DFT results

Crystal, System, Functional, Remark, Result
"hydroxylated monoclinic ZrO2(-111), with 4.5 bridging OH per nm²", "tetrakis(dimethylamido)molybdenum adsorbed, 1.33 nm² cell", transition-state theory on r2SCAN+rVV10, not checked against measurements; includes a rearrangement of the surface, "Arrhenius activation energy Ea,des for desorption of the intact molecule, T = 250 °C 1.61 eV; log10(ν_des / s⁻¹) for desorption of the intact molecule at 250 °C 22.5; 150 °C rate constant for desorption as the intact molecule, as log10(k/s⁻¹) 3.2; 250 °C rate constant for desorption as the intact molecule, as log10(k/s⁻¹) 6.9; 350 °C rate constant for desorption as the intact molecule, as log10(k/s⁻¹) 9.4; 450 °C rate constant for desorption as the intact molecule, as log10(k/s⁻¹) 11.2"
clean (0001) surface of ruthenium, "bis(ethylcyclopentadienyl)ruthenium adsorbed on a full inhibitor layer of butanethiol (bound by BuSH → C4H9S* + ½ H2; 5.7 per nm²), less one molecule per cell,, 1.57 nm² cell", transition-state theory on optB88-vdW//r2SCAN+rVV10, not checked against measurements; with estimated vibrations, "Arrhenius activation energy Ea,des for desorption of the intact molecule, T = 250 °C 0.81 eV; 150 °C rate constant for desorption as the intact molecule, as log10(k/s⁻¹) 8.6; 250 °C rate constant for desorption as the intact molecule, as log10(k/s⁻¹) 10.4; 350 °C rate constant for desorption as the intact molecule, as log10(k/s⁻¹) 11.7"
clean (111) surface of copper, "HfCl4 adsorbed on a full inhibitor layer of 1,2,4-triazole (bound by triazole → C2H2N3* + ½ H2; 5.4 per nm²), 1.48 nm² cell", transition-state theory on rev-vdW-DF2//r2SCAN+rVV10, not checked against measurements; with estimated vibrations, "Arrhenius activation energy Ea,des for desorption of the intact molecule, T = 250 °C 1.42 eV; 150 °C rate constant for desorption as the intact molecule, as log10(k/s⁻¹) 0.0; 250 °C rate constant for desorption as the intact molecule, as log10(k/s⁻¹) 3.2; 350 °C rate constant for desorption as the intact molecule, as log10(k/s⁻¹) 5.4"
a-Si3N4 slab terminated by NH2 (4.3 nm⁻²) and NH (4.3 nm⁻²), "RuO4 adsorbed on a full inhibitor layer of 1,2,4-triazole (bound by triazole + NH2* → C2H2N3* + NH3; 3.4 per nm²), 1.16 nm² cell", transition-state theory on HSE06-D3(BJ)//r2SCAN+rVV10, not checked against measurements; one patch of a glass that a learned potential made; the slab has a lower form; with estimated vibrations, "Arrhenius activation energy Ea,des for desorption of the intact molecule, T = 250 °C 0.52 eV; 150 °C rate constant for desorption as the intact molecule, as log10(k/s⁻¹) 9.1; 250 °C rate constant for desorption as the intact molecule, as log10(k/s⁻¹) 10.4; 350 °C rate constant for desorption as the intact molecule, as log10(k/s⁻¹) 11.1"
clean (110) surface of molybdenum, "Mo(CO)6 adsorbed on a full inhibitor layer of HCOOH (bound by HCOOH → CHO2* + ½ H2; 7.2 per nm²), less one molecule per cell,, 1.54 nm² cell", transition-state theory on optB88-vdW//r2SCAN+rVV10, not checked against measurements; with estimated vibrations, "Arrhenius activation energy Ea,des for desorption of the intact molecule, T = 250 °C 0.94 eV; 150 °C rate constant for desorption as the intact molecule, as log10(k/s⁻¹) 7.9; 250 °C rate constant for desorption as the intact molecule, as log10(k/s⁻¹) 10.1; 350 °C rate constant for desorption as the intact molecule, as log10(k/s⁻¹) 11.5"
amorphous Al2O3 with 7.2 OH per nm², "Mo(CO)6 adsorbed on a full inhibitor layer of HCOOH (bound by HCOOH + OH* → CHO2* + H2O; 4.5 per nm²), less one molecule per cell,, 1.11 nm² cell", transition-state theory on optB88-vdW//r2SCAN+rVV10, not checked against measurements; one patch of a glass that a learned potential made; the slab has a lower form; with estimated vibrations, "Arrhenius activation energy Ea,des for desorption of the intact molecule, T = 250 °C 0.70 eV; 150 °C rate constant for desorption as the intact molecule, as log10(k/s⁻¹) 8.1; 250 °C rate constant for desorption as the intact molecule, as log10(k/s⁻¹) 9.7; 350 °C rate constant for desorption as the intact molecule, as log10(k/s⁻¹) 10.8"
methylated a-SiO2 (SiOCH model) with 2.8 Si-CH3 and 1.4 OH per nm², "2,2,6,6-tetramethyl-3,5-heptanedione (enol) adsorbed, 1.45 nm² cell", transition-state theory on optB88-vdW//r2SCAN+rVV10, not checked against measurements; one patch of a glass that a learned potential made; the slab may have a lower form, "Arrhenius activation energy Ea,des for desorption of the intact molecule, T = 250 °C 1.25 eV; 150 °C rate constant for desorption as the intact molecule, as log10(k/s⁻¹) 4.0; 250 °C rate constant for desorption as the intact molecule, as log10(k/s⁻¹) 6.8; 350 °C rate constant for desorption as the intact molecule, as log10(k/s⁻¹) 8.7; 450 °C rate constant for desorption as the intact molecule, as log10(k/s⁻¹) 10.1"
a-HfO2 (6.7 OH/nm²), "(cyclopentadienyl)tris(dimethylamido)hafnium adsorbed on a full inhibitor layer of hexafluoroacetylacetone (enol) (bound by Hhfac + OH* → C5HO2F6* + H2O; 2.5 per nm²), 1.19 nm² cell", transition-state theory on optB88-vdW//r2SCAN+rVV10, not checked against measurements; one patch of a glass that a learned potential made; with estimated vibrations, "Arrhenius activation energy Ea,des for desorption of the intact molecule, T = 250 °C 0.87 eV; 150 °C rate constant for desorption as the intact molecule, as log10(k/s⁻¹) 8.7; 250 °C rate constant for desorption as the intact molecule, as log10(k/s⁻¹) 10.7; 350 °C rate constant for desorption as the intact molecule, as log10(k/s⁻¹) 12.0"
amorphous TiO2 with 4.1 OH per nm², "H2 adsorbed on a full inhibitor layer of aniline (bound by aniline + OH* → C6H6N* + H2O; 2.7 per nm²), 1.46 nm² cell", transition-state theory on rev-vdW-DF2//r2SCAN+rVV10, r2SCAN+rVV10 missed its lab check on layers' densities and losses; one patch of a glass that a learned potential made, "Arrhenius activation energy Ea,des for desorption of the intact molecule, T = 250 °C 0.05 eV; 150 °C rate constant for desorption as the intact molecule, as log10(k/s⁻¹) 12.6; 250 °C rate constant for desorption as the intact molecule, as log10(k/s⁻¹) 12.7; 350 °C rate constant for desorption as the intact molecule, as log10(k/s⁻¹) 12.8; 450 °C rate constant for desorption as the intact molecule, as log10(k/s⁻¹) 12.8"
clean (110) surface of tungsten, "trichloro(cyclopentadienyl)hafnium adsorbed on a full inhibitor layer of (dimethylamino)trimethylsilane (bound by SiMe3(NMe2) → SiC5H14N* + ½ H2; 2.0 per nm²), less one molecule per cell,, 1.48 nm² cell", transition-state theory on optB88-vdW//r2SCAN+rVV10, not checked against measurements; with estimated vibrations, "Arrhenius activation energy Ea,des for desorption of the intact molecule, T = 250 °C 2.70 eV; 150 °C rate constant for desorption as the intact molecule, as log10(k/s⁻¹) -13.6; 250 °C rate constant for desorption as the intact molecule, as log10(k/s⁻¹) -7.4; 350 °C rate constant for desorption as the intact molecule, as log10(k/s⁻¹) -3.2"
pristine TiN(100), "MoCl5 adsorbed on a full inhibitor layer of trimethoxy(phenyl)silane (bound by SiPh(OMe)3 → SiC8H11O2* + CH3O*; 1.1 per nm²), less one molecule per cell,, 1.78 nm² cell", transition-state theory on optB88-vdW//r2SCAN+rVV10, not checked against measurements; with estimated vibrations, "Arrhenius activation energy Ea,des for desorption of the intact molecule, T = 400 °C 6.40 eV; 250 °C rate constant for desorption as the intact molecule, as log10(k/s⁻¹) -42.4; 400 °C rate constant for desorption as the intact molecule, as log10(k/s⁻¹) -28.6; 550 °C rate constant for desorption as the intact molecule, as log10(k/s⁻¹) -19.9"
AlN(0001) with 0.75 ML NH2 + 0.25 ML NH3 on the surface Al atoms, "acetic acid adsorbed, 1.00 nm² cell", transition-state theory on HSE06-D3(BJ)//r2SCAN+rVV10, not checked against measurements; the polar slab has an unscreened field, "Arrhenius activation energy Ea,des for desorption of the intact molecule, T = 250 °C 0.51 eV; 150 °C rate constant for desorption as the intact molecule, as log10(k/s⁻¹) 10.5; 250 °C rate constant for desorption as the intact molecule, as log10(k/s⁻¹) 11.7; 350 °C rate constant for desorption as the intact molecule, as log10(k/s⁻¹) 12.4; 450 °C rate constant for desorption as the intact molecule, as log10(k/s⁻¹) 13.0"
amorphous WO3 with 4.1 × 10¹⁴ OH/cm² (model of W native oxide), "methoxo(methyl)bis(methylcyclopentadienyl)hafnium adsorbed, 1.46 nm² cell", transition-state theory on rev-vdW-DF2//r2SCAN+rVV10, not checked against measurements; one patch of a glass that a learned potential made, "Arrhenius activation energy Ea,des for desorption of the intact molecule, T = 250 °C 1.02 eV; 150 °C rate constant for desorption as the intact molecule, as log10(k/s⁻¹) 9.0; 250 °C rate constant for desorption as the intact molecule, as log10(k/s⁻¹) 11.4; 350 °C rate constant for desorption as the intact molecule, as log10(k/s⁻¹) 12.9"
GaN(0001) with 0.75 ML OH + 0.25 ML H2O on the surface Ga atoms, "butanethiol adsorbed, 1.05 nm² cell", transition-state theory on rev-vdW-DF2//r2SCAN+rVV10, not checked against measurements; the polar slab has an unscreened field; the slab has a lower form, "Arrhenius activation energy Ea,des for desorption of the intact molecule, T = 250 °C 0.47 eV; 150 °C rate constant for desorption as the intact molecule, as log10(k/s⁻¹) 11.7; 250 °C rate constant for desorption as the intact molecule, as log10(k/s⁻¹) 12.8"